DFT results

We ran r2SCAN+rVV10 on InMe3 adsorbed on Si(100)-(2×1), with one H on each dimer atom (coverage 0.85 per nm², intact) (remark: not checked against measurements; at best metastable, as a reacted form is lower in r2SCAN+rVV10) and found that its ΔE_ads (negative means binding) is -0.50 eV.

We ran RPBE-D3//r2SCAN+rVV10 on tBuCOOH adsorbed on dried amorphous SiO2, with strained, exposed Si and 1.4 free OH per nm² (not dissociated, surface concentration 0.69E14 cm-2) (remark: the same calculation in r2SCAN+rVV10 missed its lab check; one small patch, and a learned potential made the glass; the surface is metastable, as it has a lower form; at best metastable, as a reacted form is lower in r2SCAN+rVV10) and found that its ΔE_ads (negative means binding) is -1.41 eV.

We ran RPBE//rev-vdW-DF2 on adsorbed O2 on Ru(0001) (remark: the same calculation in rev-vdW-DF2 missed its lab check; some starts fell apart, so it may be short-lived) and found that its binding energy to the surface (negative if bound) is -0.36 eV and its formation energy (reference species: H2O(g), H2(g)) is 4.36 eV.

When hydroxylated α-Al2O3(0001) (15.3 bridging OH per nm²) with adsorbed HfBr4 (not dissociated, surface concentration 0.73E14 cm-2) is calculated with RPBE-D3//r2SCAN+rVV10 (remark: not checked against measurements), the ΔE_ads (negative means binding) is -2.32 eV.

We ran rev-vdW-DF2//r2SCAN+rVV10 on SiBr4 adsorbed on amorphous HfO2 with 6.7 OH per nm² (coverage 0.84 per nm², intact) (remark: not checked against measurements; one small patch, and a learned potential made the glass; at best metastable, as a reacted form is lower in r2SCAN+rVV10) and found that its ΔE_ads (negative means binding) is -1.23 eV.